a collision-limit estimate on r²SCAN-D4//PBE0-D3(BJ) run on gas-phase reaction GeH2(AsH3) → GeH2 + AsH3 (remark: not checked against measurements) finished: maximum possible log10 k∞ at 200 °C, k∞ in s⁻¹ = 7.4, maximum possible log10 k∞ at 300 °C, k∞ in s⁻¹ = 8.9, maximum possible log10 k∞ at 400 °C, k∞ in s⁻¹ = 10.0
RPBE run on regular Si-Si bonding site near the interface of Si(001) with Si4O5N2, 1.0 Å into the Si from interface 1, total charge 0, reaction: among the atoms of Si-Si + HCl, a step that breaks Si-Si and Cl-H and forms Si-H, Si-Cl and Si-H (remark: one path at one site in one model; not checked against measurements) finished: total-energy change from initial to final state = 0.61 eV
r²SCAN on r²SCAN+rVV10 geometries run on pristine monoclinic HfO2(-111), surface O atom (bonded to 2 Hf, and to Ga of the adsorbate; level with the adsorbate-free surface's top heavy atom) beside intact adsorbed GaEt3, coverage 0.76 per nm² finished: Bader charge on O in the ground state = -1.28 e, net Bader charge of the core-ionized oxygen atom, core-hole charge included = -0.78 e
HSE06 run on V_O near the a-Al2O3/a-InGa3Zn2O8 interface, 3.0 Å into the amorphous Al2O3 from interface 1, at a site bonded to 3 Al (remark: one site in one model; one charge is only metastable; a nearby site is lower; a lower state of another sort isn't counted; a lower structure may be missing; this method missed its lab check; includes rebonding) finished: vertical transition level relative to the a-InGa3Zn2O8 valence band maximum, q = +1 → +2 = 1.00 eV, relaxation energy after the vertical transition from charge +1 to +2 = 2.08 eV, mass-weighted atomic displacement on charge capture or emission, ΔQ (+2/+1) = 5.6 amu^½ Å